Computed values

## MgSiP2 in Pna21, P on Si's site
r2SCAN with HSE06 band edges results
remark: further charges may be stable
emission width at 300 K (hole capture at charge -1): 0.54 eV

## monoclinic Ti(SeO3)2 in P21/c, no. 14, point defect N_O, 4e (0.26, 0.16, 0.17)
r2SCAN with HSE06 band edges results
remark: further charges may be stable
emission width at 300 K (electron capture at charge 0): 0.69 eV